Y<sub>2</sub>Te<sub>3</sub> (yttrium(III) telluride) (space group Fddd), (001) face, d<sub>slab</sub> = 19.3 Å by HSE => E<sub>vac</sub> − E<sub>CBM</sub> 3.90 eV
Hf<sub>3</sub>Ti<sub>2</sub>S<sub>4</sub>Se<sub>6</sub> (space group Cm), isolated sheet, N = 2 layers by rVV10 => E<sub>vac</sub> − E<sub>CBM</sub> 5.52 eV
Cr<sub>2</sub>MnZnF<sub>8</sub> (100) surface (space group C2/m), d<sub>slab</sub> = 10.2 Å by HSE (remark: not the ground state) => E<sub>vac</sub> − E<sub>CBM</sub> 2.77 eV
Cd2Zn3S3Se2 (space group Imm2), (100) surface, 4.0 Å film by GGA-PBEsol => E<sub>vac</sub> − E<sub>CBM</sub> 3.59 eV
La<sub>3</sub>AgO<sub>6</sub> (110) surface (space group P2/m), d<sub>slab</sub> = 6.4 Å by HSEsol => E<sub>vac</sub> − E<sub>CBM</sub> 3.59 eV
MgSnN2 (space group I-42d), (110) surface, 8.5 Å film by TPSS => E<sub>vac</sub> − E<sub>CBM</sub> 4.22 eV
GaAlSb2 (space group I-42d), (110) surface, 4.3 Å film by r²SCAN => E<sub>vac</sub> − E<sub>CBM</sub> 3.73 eV
Hg2Zn3S5 (space group Imm2), (010) surface, 9.9 Å film by r²SCAN => E<sub>vac</sub> − E<sub>CBM</sub> 4.17 eV
Ca<sub>2</sub>Ni<sub>3</sub>O<sub>8</sub> (110) surface (space group C2/m), d<sub>slab</sub> = 15.0 Å by GGA-PBEsol => E<sub>vac</sub> − E<sub>CBM</sub> 4.96 eV
Ga<sub>4</sub>Se<sub>3</sub>S (space group C2/m), isolated sheet, N = 3 layers by r²SCAN+rVV10 (remark: doubtful) => E<sub>vac</sub> − E<sub>CBM</sub> 3.75 eV
SbS<sub>2</sub> (space group C2/m), isolated sheet, N = 4 layers by optB88-vdW => E<sub>vac</sub> − E<sub>CBM</sub> 3.94 eV
InAlAsSb (space group R3m), (11-20) surface, 8.6 Å film by GGA-PBEsol => E<sub>vac</sub> − E<sub>CBM</sub> 4.06 eV
Rb<sub>2</sub>Se<sub>5</sub> (010) surface (space group C2/m), d<sub>slab</sub> = 21.2 Å by WC => E<sub>vac</sub> − E<sub>CBM</sub> 3.80 eV
InAlPSb (010) surface (space group Cc), d<sub>slab</sub> = 17.0 Å by SCAN => E<sub>vac</sub> − E<sub>CBM</sub> 3.99 eV
PtSnMoS<sub>6</sub> (space group P312), isolated sheet, N = 2 layers by r²SCAN => E<sub>vac</sub> − E<sub>CBM</sub> 5.55 eV
Mg<sub>2</sub>Zn<sub>3</sub>Se<sub>4</sub>Te (11-20) surface (space group R3m), d<sub>slab</sub> = 8.2 Å by HSE => E<sub>vac</sub> − E<sub>CBM</sub> 3.37 eV
RbSr<sub>2</sub>TaO<sub>5</sub> (010) surface (space group Immm), d<sub>slab</sub> = 12.5 Å by EV93 => E<sub>vac</sub> − E<sub>CBM</sub> 2.98 eV
hexagonal Gd2O2S (space group P-3m1), (10-11) surface, 5.9 Å film by r²SCAN => E<sub>vac</sub> − E<sub>CBM</sub> 1.60 eV
Ca<sub>3</sub>InN<sub>3</sub> (0001) surface (space group P6<sub>3</sub>/m), d<sub>slab</sub> = 12.5 Å by r²SCAN+SOC => E<sub>vac</sub> − E<sub>CBM</sub> 3.01 eV
SiN2 (space group Pa-3), (001) surface, 8.9 Å film by HSE => E<sub>vac</sub> − E<sub>CBM</sub> 1.85 eV
WTe2, sheet by GGA-PBEsol => E<sub>vac</sub> − E<sub>CBM</sub> 3.54 eV
CsYCdBr<sub>6</sub> (11-20) surface (space group P312), d<sub>slab</sub> = 7.2 Å by GGA-PBEsol => E<sub>vac</sub> − E<sub>CBM</sub> 3.34 eV
Pb<sub>2</sub>Sn<sub>2</sub>SSe<sub>3</sub> (110) surface (space group P4mm), d<sub>slab</sub> = 14.9 Å by r²SCAN => E<sub>vac</sub> − E<sub>CBM</sub> 3.62 eV
RaRhF6 (space group R-3m), (11-20) surface, 11.4 Å film by r²SCAN => E<sub>vac</sub> − E<sub>CBM</sub> 7.11 eV
NiCl<sub>2</sub> (nickel chloride) (space group P6<sub>3</sub>mc), isolated sheet, N = 3 layers by HISS => E<sub>vac</sub> − E<sub>CBM</sub> 3.72 eV
Hf<sub>3</sub>S<sub>5</sub>Te (space group P31m), isolated sheet, N = 4 layers by DFT-LDA (remark: doubtful) => E<sub>vac</sub> − E<sub>CBM</sub> 5.29 eV
Ag2HfCl6, neutral Cl vacancy in a sheet, 36-atom cell by r²SCAN => E<sub>vac</sub> − E<sub>CBM</sub> 4.61 eV
TlGeF<sub>2</sub>Br (space group P2<sub>1</sub>/m), isolated sheet, 1L by r²SCAN+rVV10 (remark: doubtful: the cell may not be fully relaxed) => E<sub>vac</sub> − E<sub>CBM</sub> 2.79 eV
Ag<sub>2</sub>TeS<sub>3</sub> (010) surface (space group Cc), d<sub>slab</sub> = 17.0 Å by r²SCAN => E<sub>vac</sub> − E<sub>CBM</sub> 3.68 eV
Hf<sub>2</sub>N<sub>2</sub>O (100) surface (space group C2/m), d<sub>slab</sub> = 4.4 Å by r²SCAN => E<sub>vac</sub> − E<sub>CBM</sub> 3.12 eV
Pb<sub>5</sub>Se<sub>4</sub>Te (010) surface (space group Immm), d<sub>slab</sub> = 9.3 Å by GGA-PBEsol => E<sub>vac</sub> − E<sub>CBM</sub> 3.85 eV
AsP<sub>3</sub>, Se<sub>As</sub> defect in a sheet, 1 out of 12 by r²SCAN+rVV10 (remark: doubtful) => E<sub>vac</sub> − E<sub>CBM</sub> 4.51 eV